1. YSc2In2N5 (R3m): DFT-LDA (remark: doubtful: it includes the strain energy of another functional's geometry) E_form -1.32 eV/atom
2. Hf₅NbRh₄ (P4/mmm): r2SCAN+SOC (remark: doubtful: it includes the strain energy of another functional's geometry) E_form -0.73 eV/atom
3. HfH2Se2 (C2/m): DFT-LDA (remark: doubtful: it includes the strain energy of another functional's geometry) E_form -0.77 eV/atom
4. Ba₄Zn₃F₁₄ (P6̄2m): DFT-LDA (remark: doubtful: it includes the strain energy of another functional's geometry) E_form -3.53 eV/atom